When a slab model of the monoclinic Hf<sub>0.5</sub>Zr<sub>0.5</sub>O<sub>2</sub> (110) surface (P21/c, free-standing, 8 cation layers) (alternating Hf and Zr planes, 3 H<sub>2</sub>O adsorbed per 38 Å² cell on each surface) is calculated with one-shot HSE06 on r2SCAN+rVV10 orbitals and geometries (remark: not checked against measurements; sensitive to the arrangement of H; the k-mesh can miss a band edge), the ionisation energy on the higher-vacuum-level side is 6.99 eV, the ionization potential (IP) at the face with the lower vacuum level is 6.88 eV, the electron affinity (EA) at the higher-vacuum-level face is 1.30 eV, the EA (lower-vacuum-level face) is 1.19 eV and the computed E<sub>gap</sub> (counting any surface states) is 5.7 eV. When a freestanding (001)-oriented tetragonal HfO<sub>2</sub> (P42/nmc) thin film with a thickness of 6 cation layers (Miller indices referred to a 3.6 × 3.6 × 5.2 Å cell, NH substituted for O, 2 per 25 Å² surface cell on each side) is calculated with HSE06 on r2SCAN+rVV10 geometries (remark: this method missed its lab check; it may have no barrier to the lower form; sensitive to the arrangement of H; only metastable; the k-mesh can miss a band edge), the average bulk-referenced IP of the two surfaces is 7.15 eV. We ran r2SCAN+rVV10 on a free-standing (011) slab of polar orthorhombic (Pca21) ZrO<sub>2</sub> with 8 cation layers (polar axis [001], (1×2) surface cell of 76 Å² with 3 × (F⁻ adsorbed on the P+ surface, F substituted for O on the P− surface)) (remark: not checked against measurements; it may have no barrier to the lower form; only metastable; the k-mesh can miss a band edge) and found that its ionisation energy of the positively polarised face is 7.30 eV, its ionisation energy at the polarisation's negative face is 6.87 eV, its electron affinity χ of the positively poled surface is 3.33 eV, its E<sub>ea</sub> (negatively polarised face) is 2.90 eV and its computed E<sub>gap</sub> (counting any surface states) is 4.0 eV.